Formula & Space group & System & Method & Remark & Result \\
\hline
Mg2GeSiO6 & No. 9 & uniaxial strain ∥ [001]: -1.2% & DFT-PBEsol & - & energy relative to the unstrained cell 1.075 meV/atom; uniaxial stress, positive in tension -2.465 GPa \\
Ta3WB3 & No. 160 & uniaxial strain ∥ [0001]: +2.25%, transverse dimensions constant & MACE-MPA-0 (machine-learned potential) & - & energy relative to the unstrained cell 4.817 meV/atom; uniaxial stress, positive in tension 5.330 GPa \\
Ni2Cu & No. 164 & -0.75% biaxial strain parallel to (0001) & EAM (force field) & - & energy relative to the unstrained cell 1.457 meV/atom; mean in-plane stress, positive in tension -2.839 GPa \\
HfSc2PdCu2Zn3 & No. 38 & +1.5% biaxial strain parallel to (001) & PET-OMat-S (machine-learned potential) & - & energy relative to the unstrained cell 3.256 meV/atom; mean in-plane stress, positive in tension 2.039 GPa \\
hexagonal lanthanum oxysulfide & - & +1.5% biaxial strain parallel to (0001) & DFT (LDA) & - & energy relative to the unstrained cell 5.301 meV/atom; mean in-plane stress, positive in tension 2.908 GPa \\
CaFe2Si2 & No. 139 & uniaxial strain ∥ [001]: -3% & hybrid DFT (HSE06) & doubtful & energy relative to the unstrained cell -182.2 meV/atom; uniaxial stress, positive in tension -8.943 GPa \\
YTaO4 & Cmc21 & +1.5% uniaxial strain along [001] & DFT-PBEsol & - & energy relative to the unstrained cell 1.693 meV/atom; uniaxial stress, positive in tension 2.979 GPa \\
VNi & No. 123 & uniaxial strain ∥ [001]: +1%, transverse dimensions constant & MEAM (force field) & - & energy relative to the unstrained cell 1.664 meV/atom; uniaxial stress, positive in tension 4.256 GPa \\
Ru2Ir3Co & No. 38 & uniaxial strain ∥ [100]: -1% & SevenNet-0 (machine-learned potential) & - & energy relative to the unstrained cell 1.072 meV/atom; uniaxial stress, positive in tension -2.523 GPa \\
Sc6WO12 & No. 148 & (0001) biaxial strain, ε_∥ = +2.4%, ε_⊥ = 0 & hybrid DFT (HSE06) & doubtful: two programs disagree under PBEsol & energy relative to the unstrained cell 15.38 meV/atom \\
Bi2CN2O2 & No. 164 & +1.2% biaxial strain parallel to (10-10) & DFT (r2SCAN) & - & energy relative to the unstrained cell 1.897 meV/atom; mean in-plane stress, positive in tension 1.777 GPa \\
Ti3Nb2Ru3 & No. 65 & [010]–[100] shear strain: +3% & PET-MAD-S 1.6 (machine-learned potential) & - & energy relative to the unstrained cell 2.831 meV/atom; shear stress 1.911 GPa \\
Mn13Fe3 & No. 38 & +2.4% biaxial strain parallel to (100) & SevenNet-0 (machine-learned potential) & - & energy relative to the unstrained cell 4.579 meV/atom; mean in-plane stress, positive in tension 2.722 GPa \\
CuNiSbS3 & No. 19 & (001) biaxial strain, ε_∥ = +1%, ε_⊥ = 0 & DFT-PBEsol & - & energy relative to the unstrained cell 1.256 meV/atom; mean in-plane stress, positive in tension 1.276 GPa \\
Mg6Si2NF & No. 225 & -0.8% biaxial strain parallel to (111) & SG4 & - & energy relative to the unstrained cell 1.043 meV/atom; mean in-plane stress, positive in tension -1.284 GPa \\
In2Al6As6BiSb & No. 8 & [100]–[010] shear strain: +4.5% & DFT (r2SCAN) & - & energy relative to the unstrained cell 4.745 meV/atom; shear stress 1.291 GPa \\
WMo3VC5 & No. 38 & uniaxial strain ∥ [001]: +1% & CHGNet 0.3.0 (machine-learned potential) & - & energy relative to the unstrained cell 0.862 meV/atom; uniaxial stress, positive in tension 2.604 GPa \\
BaSr2RuSb2O6 & No. 156 & +3% biaxial strain parallel to (0001) & PET-MAD-S 1.6 (machine-learned potential) & - & energy relative to the unstrained cell 14.26 meV/atom; mean in-plane stress, positive in tension 4.500 GPa \\
In4AsPSb2 & No. 82 & [001]–[110] shear strain: +0.75% & MACE-MPA-0 (machine-learned potential) & - & energy relative to the unstrained cell 0.149 meV/atom; shear stress 0.201 GPa \\
Mg3Zn3S5Se & P1 & -1.2% uniaxial strain along [100] & PET-OMAD-S (machine-learned potential) & - & energy relative to the unstrained cell 0.609 meV/atom; uniaxial stress, positive in tension -0.738 GPa \\
TiSn3SSe7 & No. 156 & +1.5% biaxial strain parallel to (0001) & rVV10 & - & energy relative to the unstrained cell 3.797 meV/atom; mean in-plane stress, positive in tension 1.536 GPa \\
Si2CN4 & No. 41 & uniaxial strain ∥ [010]: -1% & SevenNet-l3i5 (machine-learned potential) & - & energy relative to the unstrained cell 1.511 meV/atom; uniaxial stress, positive in tension -3.592 GPa \\
CdSnZn2Te4 & No. 82 & +1.5% biaxial strain parallel to (001) & DFT-PBEsol & - & energy relative to the unstrained cell 1.411 meV/atom; mean in-plane stress, positive in tension 0.463 GPa \\
Sn2Ge3SSe4 & R3m & +2.4% biaxial strain in the (10-10) plane & DFT (r2SCAN) & - & energy relative to the unstrained cell 3.968 meV/atom; mean in-plane stress, positive in tension 1.108 GPa \\
C4Cl3CoO4Si & No. 146 & uniaxial strain ∥ [11-20]: +0.75% & r²SCAN+rVV10 & - & energy relative to the unstrained cell 0.018 meV/atom; uniaxial stress, positive in tension 0.045 GPa \\
bromellite (beryllium oxide) & - & [11-20]–[1-100] shear strain: +5.4% & MACE-MPA-0 (machine-learned potential) & - & energy relative to the unstrained cell 8.455 meV/atom; shear stress 7.169 GPa \\
ordered W0.6Mo0.4 & No. 69 & uniaxial strain ∥ [001]: +1.5%, transverse dimensions constant & EAM (force field) & - & energy relative to the unstrained cell 5.363 meV/atom; uniaxial stress, positive in tension 7.125 GPa \\
PtZn7 & No. 225 & +0.5% biaxial strain parallel to (110) & SevenNet-0 (machine-learned potential) & - & energy relative to the unstrained cell 0.009 meV/atom; mean in-plane stress, positive in tension 0.032 GPa \\
Co5Ni4 & No. 139 & [001]–[110] shear strain: +1.5% & EAM (force field) & - & energy relative to the unstrained cell 0.714 meV/atom; shear stress 1.279 GPa \\
ZrPdAuIn & No. 216 & +2% biaxial strain parallel to (111) & MACE-MPA-0 (machine-learned potential) & - & energy relative to the unstrained cell 9.275 meV/atom; mean in-plane stress, positive in tension 3.852 GPa \\
RbBrCl2 & No. 166 & +2% biaxial strain parallel to (0001) & PET-OMAD-S (machine-learned potential) & - & energy relative to the unstrained cell 1.924 meV/atom; mean in-plane stress, positive in tension 0.486 GPa \\
Sn7S2Se2Te3 & No. 12 & uniaxial strain ∥ [100]: +1.5% & PET-OMAD-S (machine-learned potential) & - & energy relative to the unstrained cell 1.471 meV/atom; uniaxial stress, positive in tension 1.093 GPa \\